First-principles data

According to PBE0-D3(BJ)/SMD//B3LYP-D4, the aqueous oxidation of the Si-Si bond of SiH(OH)$_{2}$-SiH$_{3}$ (a silicon cluster model) by H$_{2}$O$_{2}$ with F⁻ (3 further explicit waters, etchant at 1 mol/L, its parts already together, multistep oxidation) (remark: this method missed its lab check) has a ΔG(separated reactants → reactant complex) at 25 °C of -4.9 kJ/mol, a Gibbs free energy difference ΔG at 25 °C of transition state 1 (Si-O formation accompanied by H transfer) with respect to the sum of the isolated reactants of 53.9 kJ/mol, a Gibbs energy of the addition intermediate at 25 °C measured from the isolated reactants of 49.2 kJ/mol, a G$_{rel}$ of TS2 (Si–O formation, Si–Si and O–O scission, 2 × H transfer, 25 °C, zero at isolated reactants) of 49.3 kJ/mol and a Gibbs free energy of the product complex relative to the separated reactants at 25 °C of -522.8 kJ/mol.
At the rev-vdW-DF2 level, an ordered monolayer of the carboxylic acid C11H5F17O2 (R-COOH → RCOO* + H*, R = 1H,1H,2H,2H-perfluorodecyl, H* on a surface anion) on pristine (110) surface of rutile TiO$_{2}$ (remark: this kind of calculation missed its lab check; sensitive to the slab's thickness; at one density or more, protons moved, so the layer isn't quite the equation's product) shows a most stable coverage by energy per molecule (among 2.09, 2.61 and 3.49) of 2.09 molecules/nm².
According to r²SCAN, the recoil ejection of F from the surface of Si(111), with one H on each top Si atom, then modified (added HF: 5.2 per nm²) (kick along the outward normal to the F atom, which has 1 F-Si bond to the surface and is outermost, 1.15 nm² cell at 0 K) (remark: on a coarse k-mesh that may miss the band edges) has a calculated slab band gap before the recoil of 1.61 eV.
According to ωB97M-V/SMD//B3LYP-D4, the aqueous-phase attack of the HF$_{2}$⁻ ion that cleaves the Si–N bond of Si(OH)$_{3}$-NHSiH$_{3}$ (a cluster representing silicon nitride) (2 further explicit waters, etchant at 1 mol/L, associative path) (remark: this method missed its lab check) has a relative electronic energy of the product complex (separated reactants set to zero) of -88.6 kJ/mol.
According to CCSD(T)//ωB97X-D3(BJ), the gas-phase dissociative ionization e⁻ + MoO2(OiPr) → MoO2⁺ + OiPr + 2 e⁻ (remark: not checked against measurements; some of this molecule's thresholds have a large triples correction) has a 0 K thermochemical limit for the reaction of 13.18 eV.
At the LAK on r2SCAN geometries level, a Ga atom (bonded to 5 O at 1.85 to 1.98 Å) in amorphous In-Ga-Zn oxide (In:Ga:Zn = 2:1:1) (defect-free, quenched sample 8) (remark: such values missed their lab check; a learned potential made the glass) shows a quadrupole interaction constant C_Q of the ⁷¹Ga nucleus of 9.1 MHz.
According to rev-vdW-DF2, the cleavage of N$_{2}$O* into NO* and N* on the (111) face of iridium predosed with 2.5 Me-amd per square nanometre (1.61 nm² cell, Me-amd: N,N'-dimethylacetamidinate) (remark: the barrier may be too high, as the path starts above the reactants' lowest state) has a breaking N–N bond length in the transition state of 1.64 Å, an absolute value of the transition-state imaginary frequency, frozen slab of 290 cm^-1, a Q$_{ads}$^TS (Bader, net) of -1.16 e and a zero-point energy correction to the forward activation energy of -0.05 eV.
According to HSE, an O atom (bonded to 3 Al at 1.78 to 1.93 Å; 4.3 Å from the defect's centre; 5.1 Å into the amorphous Al2O3 from the other interface) at an O vacancy (charge +2; 4.2 Å into the amorphous Al2O3 from the interface) in a stack of amorphous HfO$_{2}$/amorphous Al$_{2}$O$_{3}$ heterostructure (remark: one small model of the interface; includes a wider rearrangement of the stack) has a ground-state IAO charge of O of -0.89 e.
According to ωB97M-V/C-PCM//B3LYP-D4, the water-only wet step that hydrolyses the Si-O bond of SiF$_{3}$-OSi(CH$_{3}$)$_{3}$ (silylated oxide or low-k film cluster model) (3 further explicit waters, in pure water, associative path) (remark: this method missed its lab check; no saddle was found, so a constrained structure stands in for it) has an activation free energy from the separated reactants to the first transition state (Si–O bond formation) at 25 °C of 40.9 kJ/mol.
According to DD-PBE0 on HSE06 geometries, S$_\text{O}$ in HfZrO$_{4}$ (#7) (polar orthorhombic phase, Hf and Zr in alternate (001) planes, charge -1, spin 1/2, on the O site with 1 Hf and 2 Zr at a mean 2.11 Å, about C1 symmetry, nucleus: Hf with 7 O at 2.03 to 2.27 Å, 3.42 Å from the atom with the most spin) (remark: hardly checked against measurements for such a metal; the isotropic part lacks core polarization) has an A$_{iso}$(¹⁷⁷Hf) of 7.69 MHz and a ¹⁷⁷Hf anisotropic hyperfine parameter b (A∥ = a + 2b) of -0.40 MHz.
At the r2SCAN+rVV10 level, antipolar orthorhombic (Pbca) Hf$_{0.5}$Zr$_{0.5}$O$_{2}$ co-doped with 3.12 cat.% Mg and 3.12 cat.% W (stress-free, one quasi-random Hf15Zr15MgWO64 cell) (remark: not checked against measurements) shows a smallest of the three pseudocubic lattice parameters of 5.003 Å, an intermediate-length cell edge in the pseudocubic setting of 5.060 Å and a maximum pseudocubic lattice parameter of 5.228 Å.
At the harmonic transition-state theory on rev-vdW-DF2 level, the reaction SiCl4* → SiCl3* + Cl* on Si-terminated tetragonal WSi2(112) precovered with 2.4 O per nm² (1.24 nm² cell) (remark: this method missed its lab check on clean surfaces' barriers; the surface itself rearranges; the layer has a lower arrangement that the search missed; counts from the reactant's rearranged layer; the top may be too high, as its layer is in a higher form than the reactant's) shows a log10 of the reverse reaction rate per site in s⁻¹ at unit coverages and 300 °C of -8.8.
At the PBEsol on rescaled r2SCAN geometries level, an excess oxygen atom in a-Ru$_{50}$Zr$_{50}$ (in one cell, at the highest saddle of the easiest endless path, with nearby atoms Zr 2.07, Ru 2.11, Zr 2.19, Ru 2.34 Å away, without zero-point energy) (remark: not checked against measurements; for H in metallic glasses such barriers are mostly above the measured ones; a learned potential made the glass) shows a per-atom activation energy of the permeation coefficient with spin-triplet O$_{2}$ gas as the reference of -2.69 eV and an activation energy for diffusion of 1.95 eV.
According to PBEsol on HSE06 geometries, the (Cu$_\text{Zn}$–Li$_\text{Zn}$) defect complex in wurtzite ZnO (charge 0, spin 1, about Cs symmetry, nucleus: Li with 4 O at 1.93 to 2.17 Å, part of the defect, 3.19 Å from the atom with the most spin) has a ⁷Li Fermi contact coupling A$_{iso}$ of -0.16 MHz, a lithium-7 axial hyperfine parameter (A∥ − a$_{iso}$)/2 of 0.71 MHz, a ⁷Li quadrupole coupling constant (QCC) of -0.12 MHz and a local spin population from Voronoi analysis of 0.004 electrons.
According to harmonic transition-state theory on r2SCAN+rVV10//rev-vdW-DF2, CH$_{2}$C(C)NCCHN(ads) → CHC(C)NCCHN(ads) + H(ads) on CoSi$_{2}$(110) with mixed Co/Si termination (remark: the same calculation in rev-vdW-DF2 missed its lab check on barriers) has a log10 of the forward rate coefficient in s⁻¹ at 200 °C of 7.5, a log10 of the forward rate coefficient in s⁻¹ at 300 °C of 8.5, a log10 of the forward rate coefficient in s⁻¹ at 400 °C of 9.2 and a log10 of the reverse reaction rate per site in s⁻¹ at unit coverages and 300 °C of 9.2.
At the rev-vdW-DF2 level, CHOH adsorbed on Ru(10-15) precovered with 1.8 acac per nm² (1.69 nm² cell, acac: acetylacetonate) (remark: this method missed its lab check on clean surfaces; the clean surface's cell may differ in width) shows a change in adsorption energy relative to the clean surface (positive = weaker binding) of -0.05 eV.